Task: estimate the r2SCAN result for AgInS₂ (Ama2).
Answer: energy relative to the Pmn21 order -28.36 meV/atom

Q: What does PBEsol give for Cd₄S₃Se (Pmc2₁)?
A: The energy relative to the Pmn21 order is 0.222 meV/atom.

Task: estimate the r2SCAN result for Mg2GaSbN4 (Pm).
Answer: energy relative to the Pmn21 order 70.19 meV/atom

Task: estimate the BLYP result for Pb3SnS4 (P4/mmm) (P4/mmm order) (remark: doubtful: it includes the strain energy of another functional's geometry).
Answer: energy relative to the Pmn21 order 7.326 meV/atom

Task: estimate the r2SCAN result for MgHF (Ima2).
Answer: energy relative to the Pmn21 order 0.813 meV/atom